TiTaCu2 in Fm-3m was studied in MACE-MPA-0 (machine-learned potential), where its heat of formation equals 0.08 eV atom⁻¹.
Within DFT-LDA, TaNb2N3 in P-6m2 (remark: doubtful: it includes the strain energy of another functional's geometry) is found to have a heat of formation of -1.55 eV atom⁻¹.
Cs2K3NaO2Te in P-4m2 was studied in DFT (PBEsol), where its heat of formation equals -1.02 eV atom⁻¹.
Within DFT (PBEsol), Zr2Si4C3Ge3 in P3m1 is found to have a heat of formation of 0.08 eV atom⁻¹.
Within DFT (PBE), HfWS8 in P422 is found to have a heat of formation of -0.51 eV atom⁻¹.
When NiTe (P63/mmc) is measured, the formation enthalpy is -8.52 kcal/mol, or -0.185 eV/atom (NiAs type, 298 K). Within r2SCAN+rVV10, NiAs-type NiTe in P63/mmc is found to have a heat of formation of -0.18 eV atom⁻¹.
Mg3Zn5O8 in P3m1 (P3m1 order with 38% unlike pairs) was studied in DFT (PBEsol), where its heat of formation equals -1.95 eV atom⁻¹.
minrecordite (CaZnC2O6) was studied in DFT (PBEsol), where its heat of formation equals -1.93 eV atom⁻¹.
Within DFT-LDA, GaAsP2Se6 in P21 (remark: doubtful: it includes the strain energy of another functional's geometry) is found to have a heat of formation of -0.05 eV atom⁻¹.
HfZr2NbO8 in P-4m2 was studied in vdW-DF-C09 (remark: doubtful: it includes the strain energy of another functional's geometry), where its heat of formation equals -3.47 eV atom⁻¹.
V6SnGe in P-6m2 was studied in PET-OMAD-S (machine-learned potential), where its heat of formation equals -0.13 eV atom⁻¹.
La2BiScO6 in P4/mmm was studied in vdW-DF-C09 (remark: doubtful: it includes the strain energy of another functional's geometry), where its heat of formation equals -2.76 eV atom⁻¹.
Sr2SnTiO6 in Amm2 was studied in DFT-LDA, where its heat of formation equals -3.09 eV atom⁻¹.
Within DFT-LDA, Th2N2Te in I4/mmm is found to have a heat of formation of -2.04 eV atom⁻¹.
Within DFT (PBEsol), InBPAs in P3m1 is found to have a heat of formation of 0.15 eV atom⁻¹.
zinc-blende SiGe was studied in DFT (PBE), where its heat of formation equals 0.02 eV atom⁻¹.
Within DFT (PBEsol), CaSrHf2O6 in P4/mmm is found to have a heat of formation of -3.41 eV atom⁻¹.
TaNbN2 in Pmm2 was studied in DFT (PBEsol), where its heat of formation equals -1.37 eV atom⁻¹.
Rb2Sb2Co2O7 in C2/m was studied in PBE+U, where its heat of formation equals -1.66 eV atom⁻¹.
Within DFT (PBEsol), VSi in Cmmm is found to have a heat of formation of -0.40 eV atom⁻¹.
Cd5Se2Te3 in R3m was studied in DFT (PBEsol), where its heat of formation equals -0.43 eV atom⁻¹.
Within DFT (PBEsol), BaLa3As3S in P-6m2 is found to have a heat of formation of -1.39 eV atom⁻¹.
NbSiC2 in P3m1 (P3m1 atomic arrangement with 12% mixed pairs) was studied in PET-OMAD-S (machine-learned potential), where its heat of formation equals 0.00 eV atom⁻¹.
Within DFT-LDA, Hf3Zr2O10 in I4/mmm (remark: doubtful: it includes the strain energy of another functional's geometry) is found to have a heat of formation of -3.89 eV atom⁻¹.